Within r2SCAN meta-GGA, hexagonal ZrO is found to have a mean discharge potential against lithium with a lower cut-off of 0.05 V of 0.28 V, a gravimetric Li capacity (0.05 V lower cut-off) of 158 mAh/g and a ΔV/V_0 after Li uptake to a lower cutoff of 0.05 V of 38 %.